Simulation summary

lead dibromide (Pnma), 2D form, 2-layer by r2SCAN+rVV10 => conduction band minimum below the vacuum level 4.1 eV
CsKO (F-43m), (110) surface, 9.3 Å film by PBE+D3(BJ) => conduction band minimum below the vacuum level 1.2 eV
zircon-type gadolinium orthovanadate(110), 7.7 Å thick layer by LAK => conduction band minimum below the vacuum level 4.7 eV
CeTh$_{2}$O$_{6}$(001) (Immm), 5.8 Å thick layer by HSE06 hybrid DFT => conduction band minimum below the vacuum level 1.7 eV
BiSbSe$_{3}$, neutral vacancy on the Se sublattice (next to 3 Bi and 3 Sb) in a sheet, periodic cell with 35 atoms by revTPSS (remark: doubtful) => conduction band minimum below the vacuum level 4.7 eV
β-trisilicon tetranitride(0001), 5.9 Å thick layer by DFT-LDA => conduction band minimum below the vacuum level 4.1 eV; vs expt.: Si3N4 (amorphous): electron affinity 2.1 eV
AlBNP (P3m1), (11-20) surface, 11.1 Å film by MS2 => conduction band minimum below the vacuum level 3.2 eV
BiSbS$_{3}$ (P2$_{1}$/m), 2D form, 3-layer by r2SCAN+D3(BJ)-ATM => conduction band minimum below the vacuum level 5.1 eV